r²SCAN+rVV10//rev-vdW-DF2 run on the reaction CCCC* → 2 C2* on Si-terminated tetragonal WSi2(112) (remark: the same calculation in rev-vdW-DF2 missed its lab check; the saddle has no imaginary mode on a rigid slab; the surface itself rearranges) finished: activation barrier relative to the adsorbed reactant = 1.94 eV
harmonic transition-state theory on optB88-vdW//rev-vdW-DF2 run on AlH₂ + CoCl₂ → AlH₂Cl + CoCl reaction with all species adsorbed on Al/Co-terminated CoAl(110) (remark: the same calculation in rev-vdW-DF2 missed its lab check on barriers; the program warned about an electronic state; the saddle is only one stage's, and another may be higher; DFT didn't follow the whole path) finished: log10 of the reverse rate constant in s⁻¹ at 300 °C, per site at unit coverages = 2.8
r²SCAN-D4//ωB97X-D3(BJ) run on gas-phase dissociation YCl2(NHMe) → YCl2 + NHMe (remark: not checked against measurements) finished: dissociation energy at 0 K = 3.84 eV
r²SCAN+rVV10//rev-vdW-DF2 run on the reaction SiH2OC(CH3)(CHC(CH3)(O))* → SiHOC(CH3)(CHC(CH3)(O))* + H* on Mo(111) (remark: the same calculation in rev-vdW-DF2 missed its lab check) finished: activation barrier relative to the adsorbed reactant = 0.20 eV
ωB97M-V/SMD//B3LYP-D4 with no outer waters run on aqueous species MoO₃(C₂H₃O₂)(OH)²⁻, distorted trigonal bipyramidal, singlet, ligand bound by 1 carboxyl O; ligand, in any protonation state: acetate finished: Wiberg bond index between Mo and the carboxyl O of the ligand = 0.15, smallest Mo–O(oxo) WBI = 1.45, maximum molybdenum–oxo bond order (Wiberg) = 1.51, WBO(Mo–OH) = 0.66
harmonic transition-state theory on RPBE//rev-vdW-DF2 run on the reaction SiBr2Cl2* → SiBr2Cl* + Cl* on Si-terminated TaSi2(10-12) (remark: the reactant is unbound in this method, so this means little) finished: log10 of the forward rate coefficient in s⁻¹ at 200 °C = 2.5, log10 of the forward rate coefficient in s⁻¹ at 300 °C = 4.2, log10 of the forward rate coefficient in s⁻¹ at 400 °C = 5.4
rev-vdW-DF2 on r²SCAN+rVV10 geometries run on one H2 molecule on free-standing monolayer 1H-WSe2 with two Se vacancies, one in each face and as close as they can be (remark: r2SCAN+rVV10 missed its lab check on the few such cases measured; the molecule can also react with the sheet) finished: physisorption binding energy E_b (negative for a bound state) = -0.088 eV
r²SCAN+rVV10//rev-vdW-DF2 run on the reaction SiI3N(CH3)2* → SiI2N(CH3)2* + I* on Si-terminated NbSi2(10-12) (remark: not checked against measurements) finished: energy of reaction with all species adsorbed separately = -1.82 eV
HSE06 on r²SCAN geometries run on amorphous In-Ga-Zn oxide (In:Ga:Zn = 1:1:4), O atom (bonded to 1 In, 1 Ga and 1 Zn; to 1 In, 1 Ga and 2 Zn without the defect; 3.77 Å from the defect) at interstitial H (charge +1; as a hydroxyl; nearest metals Ga at 2.4 Å, Zn at 2.6 Å, In at 2.6 Å, Ga at 3.1 Å and Ga at 3.5 Å) (remark: such values missed their lab check; a learned potential made the glass; the sign means little, as η is near 1) finished: nuclear quadrupole coupling constant C_Q of ¹⁷O = 3.37 MHz
rev-vdW-DF2//PBE0-D3(BJ) run on gas-phase reaction WH2Cp2 → WHCp2 + H (remark: not checked against measurements) finished: enthalpy of reaction at 298 K = 318.9 kJ/mol
HISS run on an interstitial H2 molecule in amorphous In-Ga-Zn oxide (In:Ga:Zn = 2:1:1), mean over sites beside voids, Fermi level at the conduction band minimum, against H2 gas (remark: a learned potential made the glass; not checked against measurements) finished: formation energy of intact H₂ in charge state 0 = 0.18 eV
rev-vdW-DF2 run on Ru(C₂H₅)* dissociation to Ru(C₂H₄)* + H* at the (101̄5) surface of ruthenium (remark: this method missed its lab check; the barrier may be too low, as DFT didn't follow the whole path) finished: activation barrier relative to the adsorbed reactant = 0.23 eV
r²SCAN+rVV10 run on one Pd adatom on free-standing monolayer 1H-MoS₂ with two S vacancies, one per face at the closest possible separation, under 6% biaxial tensile strain, adatom at its binding site finished: net atomic charge of Pd from Bader analysis = -0.33 e, Hirshfeld atomic spin moment, Pd = 0.01 μ_B, M_tot = 0 μ_B, shortest Pd-Mo distance = 2.63 angstrom
r²SCAN+rVV10 run on (011̄2) face of α-AlF₃ after addition of one AlF₃ formula unit, reaction Al* + F* + HI(g) → AlI* + HF(g) at the added Al atom (originally bonded to 5 F), cell area 1.92 nm² (remark: not checked against measurements) finished: reaction energy for uptake of the ligand = 0.51 eV
r²SCAN+rVV10 run on bare (110) face of tungsten, bis(cyclopentadienyl)dimethylhafnium adsorbed on a full inhibitor layer of 3-hexyne (bound by hexyne → C6H9* + ½ H2; 3.4 per nm²), less one molecule per cell,, supercell area of 1.48 nm² (remark: not checked against measurements) finished: energy change on adsorption of the intact molecule (negative if bound) = -0.81 eV
r²SCAN+rVV10 run on crystalline La₂O₃ in P-3m1, etch reaction 1/2 La2O3(s) + 3 HCl(g) + PEt3(g) → LaCl3(PEt3)(g) + 1.5 H2O(g) finished: overall reaction energy, normalized per atom removed = -0.84 eV